Simulation summary

Compound, Symmetry, System, Method, Remark, 1/κ_defective − 1/κ_pristine at room temperature [m K/kW]
beta-Si₃N₄, P6₃/m, "bismuth substitutional on silicon, q = -1, Bi relaxed off-site to a vacancy–interstitial-like geometry, no electron–phonon scattering, defect density 1e20 cm⁻³, isotropic average", r2SCAN + T-matrix and Boltzmann transport, this method missed its lab check on dopants that give free carriers; the defect's scattering is probably a little low; this method makes the pure crystal's conductivity far too high, 15